Simulation summary

K2MoOF5 (space group No. 107) by hybrid DFT (HSE06) -> energy of formation -2.7 eV per atom
Eu2O2S (space group P-3m1) by DFT (r2SCAN) -> energy of formation -2.9 eV per atom
CaHfBr6 (space group No. 51) by r2SCAN+rVV10 (remark: doubtful: it includes the strain energy of another functional's geometry) -> energy of formation -1.9 eV per atom
BaNi2Ge (space group No. 166) by DFT (LDA) (remark: doubtful: it includes the strain energy of another functional's geometry) -> energy of formation -0.4 eV per atom
Ni3Fe4Cu (space group No. 65) by DFT (r2SCAN) -> energy of formation 0.0 eV per atom
AlGa5N5P (space group No. 1) by PET-OMat-S+D3(BJ) (machine-learned potential) -> energy of formation -0.6 eV per atom
InGaGe2Te6 (space group P312) by r2SCAN+D3(BJ) -> energy of formation -0.2 eV per atom
CaMg5Ag2 (space group Immm) by mBEEF (remark: doubtful: it includes the strain energy of another functional's geometry) -> energy of formation -0.2 eV per atom
MnPtSe2S2 (space group P2/m) by MACE-MPA-0 (machine-learned potential) (remark: not the ground state; doubtful: it includes the strain energy of another functional's geometry) -> energy of formation -0.4 eV per atom
Sc2In3AlN6 (space group No. 157) by DFT (r2SCAN) -> energy of formation -0.9 eV per atom
Na3Ba3PBi2 (space group P-62m) by MACE-MPA-0 (machine-learned potential) -> energy of formation -0.7 eV per atom
CdZn4SeS3Te (space group C2) by DFT (r2SCAN) -> energy of formation -0.8 eV per atom
Y2VIr3 (space group R-3m) by LAK (remark: doubtful: it includes the strain energy of another functional's geometry) -> energy of formation -0.9 eV per atom
AuAg4In (space group P3m1) by DFT (r2SCAN) -> energy of formation 0.0 eV per atom
Sn6S5 (space group C2/m) by PET-OMAD-S (machine-learned potential) -> energy of formation -0.4 eV per atom
Nb5WPtAl (space group Pmm2) by vdW-DF (remark: doubtful: it includes the strain energy of another functional's geometry) -> energy of formation -0.2 eV per atom